Calculated properties

| Formula | Case | Theory | Remark | Eb(F) referenced to F interstitial 7.0 Å inside a-InGaZnO4, bound > 0, EF = EV of a-InGaZnO4 [eV] | Binding energy (positive if bound) relative to interstitial F 7.0 Å into the amorphous InGaZnO4, Fermi level at mid-gap of amorphous InGaZnO4 [eV] | Binding energy of F relative to interstitial F at 7.0 Å into the amorphous InGaZnO4, positive for bound, EF at the a-InGaZnO4 CBM [eV] |
|---|---|---|---|---|---|---|
| C on O's site with added F near the interface of amorphous SiO2 on amorphous InGaZnO4 (model 2) | 4.0 Å into the amorphous InGaZnO4 from interface 1 | DFT (r2SCAN) | one site in one model; includes a wider rearrangement of the stack; an unsure charge correction; not checked against measurements | 0.99 | 1.53 | 1.53 |